Calculated properties

Within r2SCAN meta-GGA, FeCoRuGe in P4/nmm, No. 129 is found to have a volume per atom of 12.5 Å3/atom.
TiZn in P4/mmm, No. 123 was studied in r²SCAN+rVV10, where its volume per atom equals 15.2 Å3/atom.
Within r2SCAN meta-GGA, Mn4FeCo2 in P4/nmm, No. 129 is found to have a volume per atom of 12.7 Å3/atom.
Within r2SCAN meta-GGA, BiCd2VO6 in Cmc21, No. 36 is found to have a volume per atom of 14.0 Å3/atom.